First-principles data

crystal  symmetry  method  optical absorption per unit volume of a small spherical particle in water between 400 and 700 nm [μm²/μm³]  optical absorption per unit volume of a small spherical particle in water between 700 and 1350 nm [μm²/μm³]
Pd6Cu5Al  Cmmm  r2SCAN meta-GGA  20  4.5
Li5Pt2Si  P-4m2  r2SCAN meta-GGA  26  4.0